Computed values

With LAK on r2SCAN geometries, we obtain for an O atom (of a hydroxyl; neighbours In at 2.20 Å (which has 6 O), In at 2.23 Å (6 O), In at 2.27 Å (5 O); H at 0.999 Å; 1.0 Å from the defect) at interstitial H (charge +1; as a hydroxyl; nearest metals In at 2.6 Å, In at 2.6 Å, In at 2.7 Å, Ga at 2.8 Å and Ga at 2.9 Å) in amorphous In-Ga-Zn oxide (In:Ga:Zn = 3:1:2) (remark: such values missed their lab check; a learned potential made the glass) a C_Q (e²qQ/h) of ¹⁷O of -4.64 MHz and a quadrupole asymmetry parameter η of 0.54. With rev-vdW-DF2, we obtain for the reaction cyclo[CH(SiCl2)CHCHCHCH]* → cyclo[CH(SiCl)CHCHCHCH]* + Cl* on Ni-terminated δ-Ni2Si(100) (axes b < a < c) (remark: not checked against measurements) a ΔE_rxn (species adsorbed separately) of -0.06 eV. Calculations on the gas-phase dissociative electron attachment e⁻ + NiMe → Ni + CH3⁻ with CCSD(T)//ωB97X-D3(BJ) (remark: not checked against measurements) yield a thermochemical onset at 0 K of 2.55 eV. Calculations on a Se_{N} center in β-silicon nitride (N site with 3 Si ligands, mean bond length 1.74 Å, net spin moment 0 μB when the charge is -1 and 1 μB when it is -2, metastable geometry at charge -1) with r2SCAN (remark: it has rearranged away from the named sites; one charge is never the lowest (negative U); such barriers missed their lab check, and real ones can be far lower) yield a nonradiative electron capture barrier in the Marcus approximation, charge state -1 before capture of 0.02 eV and a ΔEb for h⁺ capture (Marcus), initial charge state -2 of 1.39 eV. Calculations on EtNH2 adsorbed on hydroxylated anatase TiO2(001), with 4.7 terminal OH per nm² (coverage 0.78 per nm², reacted: C2H8N (with H from the surface, unbound)) with rev-vdW-DF2//r2SCAN+rVV10 (remark: not checked against measurements; the real surface's reconstruction is left out; other products may be lower) yield a reactive adsorption energy from the gas (negative if exothermic) of -1.27 eV. Calculations on an O atom (bonded to 3 In; 2.68 Å from the defect) at an O vacancy (charge +2; the missing O was bonded to 4 In; nearest metals In at 2.2 Å, In at 2.2 Å, In at 2.7 Å, In at 3.4 Å and In at 3.7 Å) in amorphous In-Ga-Zn oxide (In:Ga:Zn = 4:1:1) with r2SCAN (remark: not checked against measurements; a learned potential made the glass; includes a lasting rearrangement of the glass; without the cell's charged background, about 0.2 eV higher per unit of positive charge; with the core hole its sign may differ) yield an initial-state O 1s binding energy relative to the average for oxygen in the defect-free film of -0.31 eV and an initial-state oxygen 1s core-electron binding energy minus that of the same atom without the defect of -0.10 eV. Calculations on the gas-phase reaction WOCl4(PMe3) → WOCl4 + PMe3 with PBE0-D3(BJ) (remark: this method missed its lab check) yield a bond dissociation enthalpy, ΔH_298 of 107.0 kJ mol⁻¹ and a molar reaction entropy Δ_rS_m at 298 K and 1 bar of 162 J/(mol K). With ωB97M-V/SMD//B3LYP-D4 with 12 explicit outer waters, we obtain for the aqueous equilibrium [Hf(OH)6]²⁻ + C4H6O6 ⇌ [Hf(C4H3O6)(OH)3(H2O)]²⁻ + 2 H2O (ligand, in any protonation state: L-tartrate) (remark: not checked against measurements, and ωB97M-V/SMD's mean absolute error on binding constants is 1.8 log units; a structure keeps a stray imaginary mode) a decadic logarithm of Keq at 25 °C of 16.6 and a standard reaction free energy ΔG° at 25 °C of -94.9 kJ mol⁻¹.